Calculated properties

| Formula | Space group | Theory | Surface energy γ [J/m²] | Φ [eV] |
|---|---|---|---|---|
| Zr4Mo | I4/m | r2SCAN, for its lowest face | 1.46 | 3.37 |
| Sc5HfTi2N8 | C2/m | r2SCAN, for its lowest face | 1.45 | 2.28 |